Calculated properties

Formula  System  Functional  Remark  Unrelaxed removal energy of neutral SiCl3 (all atoms fixed) [eV]
bare p(2×2) buckled-dimer (100) surface of silicon modified by adding 8.5 chlorine atoms per square nanometer  recoil ejection of SiCl3 from the surface, SiCl3 recoiling as a unit along the outward normal, bound to the surface by 1 Si–Si bond, its Si initially 1.35 Å below the uppermost atom, 1.18 nm² supercell at 0 K  r²SCAN  this method missed its lab check on differences between elements' cohesive energies  2.62